[rev-vdW-DF2] bare (111)-oriented silver surface, ordered monolayer of the phosphonic acid C11H26NO3P (R-PO(OH)2 → RPO3H* + ½ H2, R = 11-aminoundecyl), 4.63 molecules/nm², 1 per cell (remark: this kind of calculation missed its lab check): monolayer height, measured from the uncoated surface's highest atom to the molecules' highest atom with H omitted = 15.0 Å